Simulation summary

AuAg₃Zr₈Hf₄ (I4/mmm, tetragonal) by SCAN+rVV10 (remark: doubtful: it includes the strain energy of another functional's geometry) => energy of mixing from HfZr2Ag and HfZr2Au in the P4/mmm structure -2.019 meV/atom
Hf2Zr4AgAu (P4/mmm) by SCAN+rVV10 (remark: doubtful: it includes the strain energy of another functional's geometry) => energy of mixing from HfZr2Ag and HfZr2Au in the P4/mmm structure -4.719 meV/atom